At the HSE06 level, In on Sn's site next to In on Sn's site in α-SnO (P4/nmm) (remark: shallow levels aren't counted) shows a most positive stable net charge of 0 e and a lowest stable q of -2 e.
According to HSE06, B on Al's site next to Ge on Al's site in wurtzite AlN (P63mc) (remark: shallow levels aren't counted) has a most positive stable net charge of 1 e and a lowest stable q of -1 e.
According to HSE06, a vacancy of Be next to interstitial H in wurtzite BeO (P63mc) (remark: shallow levels aren't counted) has a most positive stable net charge of 1 e and a lowest stable q of -3 e.
According to HSE06, Pt on Si's site next to interstitial Li in diamond cubic Si (Fd-3m) (remark: shallow levels aren't counted) has a most positive stable net charge of 1 e and a lowest stable q of -1 e.